First-principles data

[TASK] trigonal lithium yttrium sulfide (LiYS2) in P-3m1, No. 164: effective mass of electrons = 0.62 mₑ
[DFT (PBEsol)] trigonal barium calcium lithium phosphide (BaCaLi2P2) in P-3m1, No. 164: K_0 = 48 GPa
[hybrid DFT (HSE06)] Li5NbO5 in C2/m: cell parameter a = 9.681 Å, cell parameter along the b axis = 3.993 Å, c lattice constant = 5.774 Å, calculated density = 3.264 g/cc, ⟨d_NN⟩ = 1.952 Å, conventional unit-cell parameter β = 108.8 °
[DFT (r2SCAN)] orthorhombic hafnium tantalum boride (HfTaB4) in Immm, No. 71: ρ(300 K) = 7.3 uOhm cm
[DFT (PBEsol)] K2SnPbF6 in Pm (remark: doubtful): orientationally averaged effective hole mass (harmonic average) = 1.970 mₑ
[hybrid DFT (HSE06)] monoclinic Y-Ni-Zn-Al compound YNi3ZnAl in P2/m, No. 10: DOS within ~0.2 eV of E_F = 0.465 states/eV per atom
[HSEsol+SOC] tetragonal strontium palladium iridium germanide (SrPdIrGe2) in I-4m2, No. 119: mean atomic volume = 18.7 Å^3/atom
[HSE03] tetragonal Zn-La-Sc-Cd compound ZnLaScCd in I-4m2, No. 119, with the lattice vectors of MgLaScCd: DOS within ~0.2 eV of E_F = 0.942 states/eV per atom, mean Fermi speed = 3.418 10⁵ m/s
[DFT (PBEsol)] GaAl2BP4 in Pm (remark: without LO-TO splitting): highest optical phonon frequency at Γ = 657 cm⁻¹
[r²SCAN0] orthorhombic scandium indium cadmium selenide (ScInCdSe3) in Cmcm, No. 63 (remark: doubtful: this method may have relaxed the cell to another structure than the given one): theoretical bandgap energy = 2.58 eV
[SCAN] Rh3CuIn4 in P4/mmm: theoretical bandgap energy = 0.00 eV
[hybrid DFT (HSE06)] rhombohedral CMgN2 in R-3m, No. 166, under uniaxial strain of -1% in the [0001] direction: mean lateral strain ε_lat = 0.317 %